Calculated properties

| Crystal | System | Functional | Shortest O–Zr bond length [Å] | Distance from O to its farthest bonded Zr neighbor [Å] | Bond length between surface O and adsorbate Sn [Å] |
|---|---|---|---|---|---|
| bare m-ZrO₂(1̄11) surface | surface O atom (bonded to 3 Zr, and to Sn of the adsorbate; 0.4 Å below the adsorbate-free surface's top heavy atom) beside intact adsorbed Sn(NMe2)4, adsorbed at a surface density of 0.75 × 10¹⁴ per cm² | r2SCAN+rVV10 | 2.16 | 2.37 | 2.38 |